r2SCAN+rVV10 gives ZrCp(NMe2)3 adsorbed on a free monolayer of MoS2 (non-dissociative adsorption, θ = 0.72 nm⁻²) a closest-contact distance between adsorbate H and surface S atoms not bonded to each other of 2.74 angstrom, a largest change in Zr-C bond length on adsorption of -0.052 angstrom and a largest change in Zr-N bond length on adsorption of 0.027 angstrom.